{"formula": "copper oxide (Cu3O2)", "sg": "R-3m, No. 166", "case": "(11-20)-oriented surface, terminated by half a plane of Cu over CuO2", "xc": "DFT (r2SCAN)", "workfunction [eV]": 5.57}
{"formula": "MnCo4Ga5", "sg": "P4/mmm", "case": "(100) surface, ending in 5 Ga over MnCo4", "xc": "DFT (r2SCAN)", "workfunction [eV]": 3.99}